Within r2SCAN, IrNiO3 in R3c, no. 161 is found to have a volume of 10 Å³ per atom.
Within r2SCAN+rVV10, NiTaCs2As2 in P-4m2, no. 115 is found to have a volume of 34 Å³ per atom.
Th3SiC in Cmcm, no. 63 was studied in PBEsol, where its volume equals 23 Å³ per atom.
Within r2SCAN, ordered Ag2ZnBr1.5Cl2.5 in P-43m, no. 215 is found to have a volume of 24 Å³ per atom.
Within r2SCAN, Hg3Pd2Rh3Mn4 in Pmmm, no. 47 is found to have a volume of 17 Å³ per atom.
SrMg2Ge2 in I4/mmm was studied in r2SCAN, where its volume equals 23 Å³ per atom.
Within r2SCAN+U+rVV10, BiTi(PO4)3 in R-3 is found to have a volume of 13 Å³ per atom.
ordered InSe0.5S0.5 in R3m, no. 160 was studied in r2SCAN+rVV10, where its volume equals 28 Å³ per atom.